rev-vdW-DF2//r2SCAN+rVV10 run on Si0.5Ge0.5(100)-(2×1) with one F per dimer atom, etch step (*Ge)SiF3 + HF(g) → *GeH + SiF4(g) (HF breaking the last Si-Ge back bond; once the site has reacted with 2 F2), four-coordinate silicon site, initial bond distances 1.56, 1.59 and 1.59 Å to fluorine and 2.36 Å to germanium, 1.22 nm² cell (remark: not checked against measurements; one random arrangement of the alloy; other bonds change too) finished: reaction energy (from the separated reactants to the separated products) = -1.09 eV, reaction energy (from the separated reactants to the adsorbed products, before desorption) = -1.43 eV, desorption energy of the gaseous product = 0.34 eV
r2SCAN run on amorphous In-Ga-Zn oxide (In:Ga:Zn = 3:1:2), O atom (bonded to 2 In and 1 Ga; 3.31 Å from the defect) at an O vacancy holding one H (charge +1; as H on metal; the missing O was bonded to 1 In and 3 Zn; nearest metals Zn at 2.0 Å, In at 2.1 Å, Zn at 2.4 Å, Zn at 2.5 Å and Zn at 3.4 Å) (remark: not checked against measurements; a learned potential made the glass; without the cell's charged background, about 0.2 eV higher per unit of positive charge; with the core hole its sign may differ) finished: initial-state O 1s binding-energy shift (relative to its element's mean in the defect-free film) = 0.10 eV, initial-state O 1s binding-energy shift (relative to the same atom without the defect) = 0.06 eV
r2SCAN run on niobium(IV) carbide [Fm-3m], cobalt on the carbon site (Co_C) finished: Bader charge of Co = -1.18 e, magnetic moment of Co = 0.0 μB, relaxation volume = 6.4 Å³, shortest Co-Nb distance = 2.36 Å
r2SCAN ΔSCF on r2SCAN+rVV10 geometries run on hydroxylated wurtzite ZnO(0001), with 5.6 bridging OH per nm², Si atom (in ClH2Si; bonded to 2 H and Cl, and to O of the surface) of the adsorbed product of the step O-H* + SiH2Cl2 → O-SiH2Cl* + HCl, coverage 0.92 per nm² (remark: its lab check passed, but had no case like this; the slab has an unscreened polarization field; the slab's own field lowers the top's lines by roughly 0.2 eV against the substrate's; the product may have lower forms) finished: core-level Si 2p3/2 binding energy (from the vacuum level of the adsorbate-free surface, calibrated to one measured line) = 105.43 eV